crystal & symmetry & case & method & remark & result & experiment \\
\hline
Mg2ZnO3 & #164 & Sb_Zn, 1-in-6 replacement & vdW-DF-C09 & doubtful & total spin moment ms of the cell 0.110 μ_B; largest local magnetic moment (spin contribution) 0.022 μ_B & - \\
C15 ScAl2 & Fd-3m & neutral Al-on-Sc antisite, 24-atom cell & r2SCAN & - & average outward relaxation of the first-neighbor shell around the defect 0.006 Å; maximum atomic displacement in the host lattice 0.109 Å & - \\
dhcp Ag(0001) surface & - & 7.1-Å-thick slab & LDA (VWN) & doubtful: it includes the strain energy of another functional's geometry & surface energy σ 1.13 J/m2 & Ag (Fm-3m): mean surface energy 1.1 J/m² \\
MoSeS & #12 & atomically thin sheet, layer count 1 & optB86b-vdW & - & average electron effective mass 0.52 m0 & - \\
Al2In2P2AsSb & Pmm2 & - & r2SCAN & doubtful: it includes the strain energy of another functional's geometry & E_form -0.41 eV/atom & - \\
AlNbO4 & #36 & - & PBEsol & - & density 4.285 g/cm^3; avg. NN distance rNN 1.829 Å; lattice parameter along the a axis 3.591 Å; lattice parameter b 16.02 Å; unit cell dimension c 4.955 Å; average distance between Nb and its 5 nearest neighbours 1.942 Å & - \\
β-Si3N4(0001) surface & #176 & 4.4-Å-thick slab & optB88-vdW & - & computed electronic band gap 1.21 eV & bulk Si3N4 (amorphous): band gap 5.0 eV (stoichiometric) \\
AgAu3As4O12 & #5 & - & PBE+D3 & doubtful: it includes the strain energy of another functional's geometry & E_form -0.66 eV/atom & - \\